Calculated properties

r²SCAN+rVV10 with HSE06 band edges predicts that the Va_S defect in Ag2GeSTe2 in Cmc21 (remark: further charges may be stable) has a unpaired electrons (charge -1) of 1 and a unpaired electrons (charge -2) of 0.00. r²SCAN+rVV10 predicts that the Bi2Br7Cs (001) surface in P-1 (terminated by Br over Br and Bi) has a surface energy of 0.29 J/m2. r2SCAN meta-GGA gives the NiAs-type BiNi (20-21) surface (terminated by half a plane of Ni over Bi) a surface energy of 0.64 J/m2. r2SCAN meta-GGA gives the (111) surface of double perovskite Ba2YSbO6 in Fm-3m (ending in half a plane of Y over BaO3) a surface energy of 1.68 J/m2. r2SCAN meta-GGA gives the BFe5Si2 (110) surface in I4/mcm (terminated by half a plane of Fe2Si2 over 2 Fe) an outer atoms move out from slab middle (Si) of 0.03 Å and an outer atoms move out from slab middle (Fe) of -0.42 Å. r²SCAN with HSE06 band edges predicts that interstitial H in Ba2ZrTiO6 in Fm-3m (remark: further charges may be stable) has a zero phonon line (hole capture at charge 0) of 3.70 eV, a relaxation energy (hole capture at charge 0) of 0.75 eV, a mean phonon energy (hole capture at charge 0) of 86 meV, a lower bound on the Huang Rhys factor (hole capture at charge 0) of 8.7, a classical barrier to nonradiative capture (hole capture at charge 0) of 2.88 eV and an emission peak if radiative (hole capture at charge 0) of 2.95 eV. r2SCAN meta-GGA gives the (110) surface of BeZnSi2P4 in I-4 (ending in BeSiP2 over ZnSiP2, from the bulk band edges) an ionization energy of 5.80 eV. r2SCAN meta-GGA predicts that CuO14S2Te2Y2 in P-1 has an energy above hull of 0.0 meV/atom, a cohesive energy of 4.95 eV/atom, a density of 4.65 g/cm³ and a formation energy with spin-orbit coupling of -1.979 eV/atom. r2SCAN meta-GGA gives the O3PbZr (110) surface in I4/mcm (terminated by O over Zr2O2, from the bulk band edges) an ionization energy of 5.09 eV. r²SCAN+rVV10 gives the Se3Ti (100) surface in P21/m (terminated by Se over Ti) a calculated gap at face of 0.18 eV. r2SCAN meta-GGA predicts that the GaNTi6 (11-20) surface in R-3 (terminated by Ti over Ti and Ti) has a surface energy of 2.23 J/m2. r2SCAN meta-GGA predicts that the 4M-FSeY (012) surface (terminated by F over Se) has a surface energy of 0.56 J/m2. r2SCAN meta-GGA gives a neutral V vacancy in TiVN2 in P4/mmm (V-rich) a formation energy of 1.89 eV. r²SCAN+U gives the (100) surface of AgFe2Mo3O12 in P-1 (ending in O over O and Ag, from the bulk band edges) an ionization energy of 6.17 eV. r²SCAN with HSE06 band edges predicts that the Cl_O defect in LuAG (Al5Lu3O12) (in the growth that favours it most) has a formation energy with Fermi level in mid gap of 1.81 eV. r2SCAN meta-GGA gives electron self-trapping in Ba2Ge in Pnma (remark: no self-trapped carrier was found) a trapping energy of 0.00 eV. HSE06 hybrid DFT gives the Zr_La-Sr_La associate in hexagonal La2O3 in P-3m1 (remark: the host may rearrange around Sr_La–Zr_La(-1)) a transition level above valence band (0/-1) of 4.84 eV, a transition level below conduction band (0/-1) of 0.47 eV, a transition level above valence band (-1/-2) of 4.98 eV and a transition level below conduction band (-1/-2) of 0.33 eV. r2SCAN meta-GGA predicts that the BaO8V2Zr (10-12) surface in P-3m1 (terminated by O over O, from the bulk band edges) has an ionization energy of 7.64 eV. r2SCAN meta-GGA predicts that the neutral Va_Ba defect in AsBa5Si2 in I4/mcm (site 4c at 0 0 0, Ba-rich) (remark: Another defect let the crystal relax to a form that is 6 meV per atom lower, so the crystal is unstable at 0 K, and these numbers are for the undistorted form) has a unrelaxed formation energy of 1.57 eV and a change of net moment of -1.2 μB. r²SCAN+rVV10 predicts that the C2H2AgClN2S2 (001) surface in P212121 (terminated by H over N) has a cleavage energy of 20.5 meV/Å² and a tensile surface stress averaged over directions of 0.2 N/m. r²SCAN+rVV10 gives Tl3SbBr6 in P42/m a formation energy of -0.85 eV/atom. r²SCAN with HSE06 band edges predicts that the Zr_La defect in Ca2LaNbO6 in Pc (in the growth that favours it most) (remark: further charges may be stable) has a formation energy with Fermi level in mid gap of -0.03 eV. HSE06 hybrid DFT gives a random alloy of Ni0.25Mn0.75O in Fm-3m a calculated band gap of 2.94 eV. r2SCAN meta-GGA gives the neutral Va_Co defect in CoGeMn in Pnma (Co-rich) a unrelaxed formation energy of 1.14 eV and a change of net moment of -0.4 μB.